Calculated properties

At the DFT-r2SCAN level, Ba2LaCu2CoO7 in Pmmm shows a nearest neighbours (Co–O) of 1.76 Å, a nearest neighbours (Cu–O) of 1.96 Å, a nearest neighbours (La–O) of 2.52 Å and a nearest neighbours (Ba–O) of 2.80 Å.

At the DFT-r2SCAN level, Sr3Cu2Fe2O5S2 in I4/mmm shows a nearest neighbours (Fe–O) of 1.88 Å, a nearest neighbours (Cu–S) of 2.40 Å and a nearest neighbours (Sr–O) of 2.52 Å.

According to r²SCAN+rVV10, rhombohedral Bi3InTe6 in R3m, No. 160 has a nearest neighbours (In–Te) of 2.90 Å and a nearest neighbours (Bi–Te) of 3.05 Å.

According to DFT-r2SCAN, monoclinic TaNi3 has a nearest neighbours (Ni–Ni) of 2.51 Å and a nearest neighbours (Ta–Ni) of 2.54 Å.